DFT results

crystal	space group	functional	bulk modulus [GPa]
GaInAg2SSe3	P1	HISS	57
BaSrPBr	R3m	PET-OMAD-S (machine-learned potential)	29
RbBrCl2	R-3m	vdW-DF2	16
Zn3CdSTe3	Amm2	PET-OMat-S (machine-learned potential)	45